Crystal, System, Functional, Lowest Ca–O(carboxyl) Wiberg bond index, WBI_max for Ca–O(carboxyl), Minimum calcium–water Wiberg bond index, Highest Wiberg bond index (WBI) between Ca and a coordinated water molecule
aqueous [Ca(C3H3O4)(H2O)6]⁺, "dodecahedral, singlet, ligand bound by 2 carboxyl O, protonated at carboxyl O; ligand, in any protonation state: malonate", ωB97M-V/SMD//B3LYP-D4 with no outer waters, 0.05, 0.06, 0.05, 0.06